When MgCd2ZnSO3 [#6] is calculated with SevenNet-0 (machine-learned potential), the lowest zone-center optical phonon frequency (negative if imaginary) is 58.04 cm-1.
When TaRe2MoP4 [P3m1] is calculated with PBEsol+DMFT, the largest persistent d-electron local moment in the paramagnet is 0.104 Bohr magnetons, the largest instantaneous d-shell magnetic moment is 1.723 Bohr magnetons and the quasiparticle mass enhancement factor m*/mb is 1.020.
When Zr5TaC2N4 [P-6m2] is calculated with r2SCAN, the electrical resistivity at 300 K is 26.6 μΩ·cm.
When ordered Mg0.25Cd0.25Zn0.5 [#65] is calculated with r2SCAN, the calculated Eg is 0.00 eV.